When the etch step *ZnF + *O + HF(g) + H2O(g) → *ZnF-F + *O-H + H2O(g), where F is shared with Zn and Zn (HF splitting its H-F bond over ZnF and O, with H2O as the proton's relay) on wurtzite-phase ZnO(10-10) after fluorination, at 11.9 F per nm² (at a site with one Zn that starts bonded to O at 1.88, O at 1.93, O at 1.99 and F at 2.05 Å, 1.34 nm² cell) is calculated with r2SCAN+rVV10 (remark: the surface is metastable, as it has a lower form), the ZPE correction to the coadsorption energy of both molecules before reaction is 0.18 eV and the change in zero-point energy from isolated reactants to isolated products is 0.12 eV.